First-principles data

formula, symmetry, case, method, remark, surface energy [J/m²], experiment
Cd2SSe(11-20), "R3m, No. 160", 4.2 Å film, AM05, -, 0.28, -
NbSiC2(10-10), "P6_3mc, No. 186", 8.3 Å film, GGA-PBEsol, doubtful: it includes the strain energy of another functional's geometry, 1.79, -
WC-type MoN, P-6m2, "(11-20) surface, 7.2 Å film", r2SCAN meta-GGA, doubtful: it includes the strain energy of another functional's geometry, 2.11, -
KBiO3 (potassium bismuthate), "R-3c, No. 167", "(11-20) facet, 12.1 Å film", GGA-PBEsol, doubtful: it includes the strain energy of another functional's geometry, 0.83, -
IrSi2(111), "Fm-3m, No. 225", 16.4 Å film, r2SCAN meta-GGA, -, 1.14, -
η-TiNi3, P63/mmc, "(0001) surface, 6.2 Å film", EAM (force field), -, 1.73, -
delta-hafnium mononitride(001), -, 13.5 Å film, GGA-PBE, doubtful: it includes the strain energy of another functional's geometry, 1.34, -
YCuAsP(100), "P4/nmm, No. 129", 3.8 Å film, GGA-PBEsol, -, 1.27, -
ε-Ag3Sn(100), -, 7.2 Å film, PET-OMat-S (machine-learned potential), -, 0.55, -
Co3Ge2, P-6m2, "(11-20) surface, 3.9 Å film", MACE-MPA-0 (machine-learned potential), -, 1.24, -
rutile titania(101), "P4_2/mnm, No. 136", 5.0 Å film, AM05, doubtful: it includes the strain energy of another functional's geometry, 0.93, "TiO2 (rutile, P42/mnm): mean surface energy = 2.2 J/m² (calorimetry)"
Sn3CGe2(11-20), "P3m1, No. 156", 6.2 Å film, PET-MAD-S 1.6 (machine-learned potential), -, 0.53, -